PBEsol+D3(BJ) gives InB3P2As2 (space group Amm2) a DOS within ~0.4 eV of E_F of 0.064 states/eV per atom.
DFT-LDA predicts that Ti5Co (space group P6_3/mmc) has a DOS within ~0.4 eV of E_F of 1.219 states/eV per atom.
r2SCAN meta-GGA gives cadmium incorporated on the indium sublattice (CdIn) in Mg5ZnIn2 (space group C2/m) (1/8 substitution) a DOS within ~0.4 eV of E_F of 0.358 states/eV per atom.
r2SCAN+SOC gives ZrIrP (space group Pnma) a DOS within ~0.4 eV of E_F of 0.228 states/eV per atom.
r2SCAN+rVV10 gives a neutral indium-on-selenium antisite (InSe) (next to 2 Cr and 2 In) in CrIn2Se4 (space group Imma) (28 atoms/cell) a DOS within ~0.4 eV of E_F of 0.270 states/eV per atom, a spin polarization ratio near the Fermi energy of 23.80 %, a total spin moment m_s of the cell of 14.65 μ_B and a maximum site-projected spin moment of 3.520 μ_B.
rev-vdW-DF2 predicts that V2RuIrRh8 (space group C2/m) has a DOS within ~0.4 eV of E_F of 0.952 states/eV per atom.
DFT-LDA gives LaNi2GeN (space group C2/c) a DOS within ~0.4 eV of E_F of 0.645 states/eV per atom.
MS-PBEl gives a neutral sulfur vacancy (VS) (site 5 of 5) in TaW3S5Se3 (space group Cm) (24 atoms/cell) a DOS within ~0.4 eV of E_F of 0.339 states/eV per atom.
r2SCAN meta-GGA predicts that Ti2Nb2CN3 (space group P4mm) has a DOS within ~0.4 eV of E_F of 0.428 states/eV per atom.
TM predicts that a neutral yttrium vacancy (VY) in Y2NiAl4Si2 (space group I4/mmm) (36 atoms/cell) has a DOS within ~0.4 eV of E_F of 0.332 states/eV per atom.
DFT (PBEsol) predicts that TiSi4TaC6 (space group P3m1) has a DOS within ~0.4 eV of E_F of 0.178 states/eV per atom.
DFT-LDA predicts that Co5NiS8 (space group I-4m2) has a DOS within ~0.4 eV of E_F of 0.630 states/eV per atom.